Simulation summary

r²SCAN gives wurtzite AlN containing 16.7 at.% gadolinium relative to total cations ((0001) film at +1% biaxial strain, one quasi-random Al40Gd8N48 cell, single domain) (remark: not checked against measurements) a C11 of 300 GPa, a C12 of 123 GPa, a C13 of 110 GPa, a C33 of 285 GPa and a C44 of 97 GPa.